Calculated properties

Q: What does r2SCAN meta-GGA give for the (321) surface of MnGa4 (Im-3m)?
A: The surface energy is 1.15 J/m2.

Task: estimate the r2SCAN meta-GGA result for the (0001) surface of YTh2N2 (P-3m1).
Answer: surface energy 0.94 J/m2

Task: estimate the r2SCAN meta-GGA result for the (13-41) rhombohedral MgTi6Ru7 surface (R-3, no. 148).
Answer: surface energy 2.87 J/m2

Task: estimate the r2SCAN meta-GGA result for the (110) tetragonal Sc8Mg4Hf4As15Te surface (P4mm, no. 99).
Answer: surface energy 0.66 J/m2

Task: estimate the r2SCAN meta-GGA result for the (10-12) hexagonal Ca2Sm3Pt3 surface (P63/mcm, no. 193).
Answer: surface energy 0.73 J/m2

Q: What does r2SCAN meta-GGA give for the (001) surface of Ga5Al3GeO14 (Cm)?
A: The surface energy is 1.27 J/m2.

Q: What does r2SCAN meta-GGA give for the (111) cubic Sc3ZrCo2Ga2 surface (Pn-3m, no. 224)?
A: The surface energy is 1.84 J/m2.

Q: What does r2SCAN+rVV10 give for the (11-26) rhombohedral InGeTe2 surface (R-3m, no. 166)?
A: The surface energy is 0.40 J/m2.

Task: estimate the r2SCAN+rVV10 result for the (31-1) monoclinic Cs2GeCl4 surface (C2/m, no. 12).
Answer: surface energy 0.24 J/m2

Task: estimate the r2SCAN meta-GGA result for the (20-23) surface of Os3B4 (P63/mmc).
Answer: surface energy 3.13 J/m2

Task: estimate the r2SCAN meta-GGA result for the (10-10) trigonal RbAlGeO4 surface (P31c, no. 159).
Answer: surface energy 1.17 J/m2

Task: estimate the r2SCAN meta-GGA result for the (1-10) triclinic SrCeGd11Cu3O24 surface (P-1, no. 2).
Answer: surface energy 0.83 J/m2

Task: estimate the r2SCAN meta-GGA result for the (100) surface of ScCo2RuB2 (Cmmm).
Answer: surface energy 2.50 J/m2

Q: What does r2SCAN meta-GGA give for the (001) tetragonal Ba5Pt2Ga2O5 surface (I4/mmm, no. 139)?
A: The surface energy is 0.47 J/m2.

Task: estimate the r2SCAN+D4 result for the (10-10) surface of SbSI (P-3m1).
Answer: surface energy 0.17 J/m2

Task: estimate the r2SCAN+rVV10 result for the (010) monoclinic Pt2ZnAl surface (P21, no. 4).
Answer: surface energy 1.73 J/m2

Q: What does r2SCAN meta-GGA give for the (0001) surface of Mg2Be17 (R-3m)?
A: The surface energy is 1.83 J/m2.

Task: estimate the r2SCAN meta-GGA result for the (02-21) rhombohedral VMnCo3Si surface (R3m, no. 160).
Answer: surface energy 2.37 J/m2

Q: What does r2SCAN meta-GGA give for the (100) tetragonal Pt14AlGe surface (P4/mmm, no. 123)?
A: The surface energy is 1.75 J/m2.

Q: What does r2SCAN+U+rVV10 give for the (010) orthorhombic Na2Li3Fe5O10 surface (Pna21, no. 33)?
A: The surface energy is 1.38 J/m2.

Q: What does r2SCAN meta-GGA give for the (001) monoclinic Sc3Mn18Sn19 surface (C2/m, no. 12)?
A: The surface energy is 0.38 J/m2.

Q: What does r2SCAN+rVV10 give for the (001) orthorhombic In2SiSe4 surface (I222, no. 23)?
A: The surface energy is 0.22 J/m2.

Q: What does r2SCAN meta-GGA give for the (10-12) trigonal CuReO4 surface (P3121, no. 152)?
A: The surface energy is 0.22 J/m2.

Task: estimate the r2SCAN meta-GGA result for the (311) surface of ZrCu4Zn (F-43m).
Answer: surface energy 1.86 J/m2